Compound	Space group	Case	Method	Remark	Result
one H2S molecule on free-standing graphene with a six-atom hole (one ring) whose 6 rim atoms are replaced by N	-	-	transition-state theory on HSE06-D3(BJ) on r2SCAN+rVV10 geometries	not checked against measurements; assumes that the spin changes freely; the molecule can also react with the sheet; rough, by a factor of ten or more; no tunnelling	log10 k (through-sheet barrier-crossing rate k in s⁻¹ per opening, from gas at 1 bar, 25 °C) -13.5; log10 k (through-sheet barrier-crossing rate k in s⁻¹ per opening, from gas at 1 bar, 400 °C) -3.2
amorphous 1:2:1 indium-gallium-zinc oxide	-	O atom (neighbours Ga at 1.81 Å (which has 4 O), Zn at 1.94 Å (5 O), Zn at 2.10 Å (4 O); 3.42 Å from the defect) at interstitial H (charge -1; as H on metal; nearest metals Zn at 1.8 Å, In at 1.9 Å, Zn at 2.8 Å, Ga at 3.0 Å and Zn at 3.2 Å)	LAK ΔSCF on r2SCAN geometries	not checked against measurements; a learned potential made the glass; usually not the lowest form at this charge; includes a lasting rearrangement of the glass; without the cell's charged background, about 0.2 eV higher per unit of positive charge	E_B(O 1s) − ⟨E_B(O 1s, defect-free film)⟩ -0.84 eV
diamond cubic silicon	Fd-3m	Si_i-Sn_Si pair, charge +1, spin 1/2, about Cs symmetry, nucleus: Si with 6 Si at 2.43 to 2.77 Å and 1 Sn at 2.68 Å, part of the defect and with the most spin	PBEsol on HSE06 geometries	this charge is never the stable one; the isotropic part lacks core polarization	²⁹Si isotropic hyperfine coupling constant -48.2 MHz; anisotropic HF interaction constant b for ²⁹Si (defined by A∥ = a + 2b) -18.4 MHz
isolated neutral Li–Re atom pair	-	energetically lowest electronic state obtained	scalar-relativistic r2SCAN	-	ΔE from the lowest to the next-lowest electronic configuration found at R = 0.4 Å 0.99 eV; ΔE from the lowest to the next-lowest electronic configuration found at R = 0.45 Å 0.96 eV; ΔE from the lowest to the next-lowest electronic configuration found at R = 0.5 Å 0.88 eV; ΔE from the lowest to the next-lowest electronic configuration found at R = 0.6 Å 0.85 eV; ΔE from the lowest to the next-lowest electronic configuration found at R = 0.7 Å 0.91 eV; ΔE from the lowest to the next-lowest electronic configuration found at R = 0.8 Å 0.91 eV
H2O adsorbate on the Al/Ni-terminated NiAl(110) facet	-	-	detailed balance with unit sticking on RPBE//rev-vdW-DF2	the same calculation in rev-vdW-DF2 missed its lab check on binding energies	log10 of the rate constant for desorption in s⁻¹ at 200 °C 13.7; log10 of the rate constant for desorption in s⁻¹ at 300 °C 13.9; log10 of the rate constant for desorption in s⁻¹ at 400 °C 14.0
methylated amorphous SiO2 (a model of SiOCH), with 2.8 Si-CH3 and 1.4 OH per nm²	-	reaction O-H* + Si(nBu)(OH)3 → O-Si(nBu)(OH)2* + H2O (Si(nBu)(OH)3 = butyltrihydroxysilane), 1.45 nm² cell, gas at 10 Pa	transition-state theory on HSE06-D3(BJ)//r2SCAN+rVV10	r2SCAN+rVV10 missed its lab check on sticking probabilities; one patch of a glass that a learned potential made; the slab may have a lower form; with estimated vibrations	activation energy of the reaction from the adsorbed state, from the local Arrhenius slope at 250 °C 1.44 eV; base-10 logarithm of the unimolecular rate constant from the adsorbed state in s⁻¹ at 250 °C -1.4; log10 of the back-reaction rate constant in s⁻¹ at 250 °C 2.1; log10 of the reactive uptake coefficient at 250 °C -10.4
an extra Cl atom in amorphous Ta2N	-	in one cell, at the most stable site, with nearby atoms Ta 2.44, Ta 2.46, Ta 2.50, Ta 2.72 Å away, without zero-point energy	r2SCAN meta-GGA	not checked against measurements; a cell of the glass isn't fully settled; a learned potential made the glass	lowest site solution energy per atom referenced to gaseous Cl2 -0.78 eV
gaseous BOCl2⁺	-	singlet, rearranged, cation of: dichlorooxoboron	ωB97X-D3(BJ)	-	vibrational zero-point energy 0.258 eV
amorphous-phase InGaZnO4	-	O atom (bonded to 2 In, 1 Ga and 1 Zn; 3.07 Å from the defect) at interstitial H (charge -1; as H on metal; nearest metals Ga at 1.6 Å, Zn at 1.8 Å, Zn at 2.9 Å, Ga at 3.1 Å and Zn at 3.5 Å)	r2SCAN meta-GGA	such values missed their lab check; a learned potential made the glass; usually not the lowest form at this charge; includes a lasting rearrangement of the glass	oxygen-17 quadrupolar coupling C_Q -3.12 MHz; EFG asymmetry parameter η 0.78
amorphous In-Ga oxide (In:Ga = 1:1)	-	Ga atom (with a share of the trapped electrons; neighbours O at 1.88, 1.88 and 1.94 Å; nearest metal Ga at 2.58 Å; 1.59 Å from the defect) at an O vacancy (charge 0; the missing O was bonded to 1 In and 2 Ga; nearest metals Ga at 1.5 Å, Ga at 1.6 Å, In at 2.3 Å, In at 3.5 Å and Ga at 3.6 Å)	r2SCAN meta-GGA	a learned potential made the glass; includes a lasting rearrangement of the glass	Δn_s in the atomic sphere relative to the same atom without the defect 0.07
isolated neutral Ne–Al atom pair	-	lowest electronic state obtained, classical binary collision, repulsive part of the potential only, energy in the centre-of-mass frame	scalar-relativistic r2SCAN	not checked against measurements	diffusion cross-section Q⁽¹⁾ at E = 100 eV 2.23 Å²; diffusion cross-section Q⁽¹⁾ at E = 300 eV 1.23 Å²; diffusion cross-section Q⁽¹⁾ at E = 1000 eV 0.492 Å²; diffusion cross-section Q⁽¹⁾ at E = 3000 eV 0.196 Å²
AlFI3 on the Al-terminated (110) surface of Al3Ti	-	-	rev-vdW-DF2	this method missed its lab check	formation energy relative to Al(s), HF(g), HI(g) and H2(g) -6.14 eV